Calculated properties

Formula, Symmetry, Method, Remark, Mixing energy relative to Hf2Fe2IrRhAl2 and Hf2Fe2IrRhIn2 in the P-4m2 structure [meV per atom]
AlFe4Hf4In3Ir2Rh2, Fmm2, TPSS, doubtful: it includes the strain energy of another functional's geometry, 2.075
Al3Fe4Hf4InIr2Rh2, Fmm2, HSE, -, 5.195